Calculated properties

YAlGa (Cmcm)
functional: SevenNet-l3i5 (machine-learned potential)
ΔH_f: -0.58 eV atom⁻¹

TaMoS2Se2 (P-6m2)
functional: DFT-PBE
remark: doubtful: it includes the strain energy of another functional's geometry
ΔH_f: -0.84 eV atom⁻¹

BaZrSn2O7 (Imma)
functional: DFT-PBE
ΔH_f: -2.16 eV atom⁻¹

trigonal LiInBr₄ (P3m1)
functional: r2SCAN+D4
remark: doubtful: it includes the strain energy of another functional's geometry
ΔH_f: -1.07 eV atom⁻¹

hexagonal RhCu (P-6m2)
functional: DFT-PBEsol
ΔH_f: 0.11 eV atom⁻¹

rhombohedral InBAs₂ (R3m)
functional: DFT (LDA)
ΔH_f: 0.26 eV atom⁻¹

trigonal Sb₂TeSe (P3m1)
functional: DFT (LDA)
remark: doubtful: it includes the strain energy of another functional's geometry
ΔH_f: -0.11 eV atom⁻¹

HfVSiGeTe₈, two-dimensional (2D) nanosheet
functional: PET-OMat-S (machine-learned potential)
ΔH_f: -0.29 eV atom⁻¹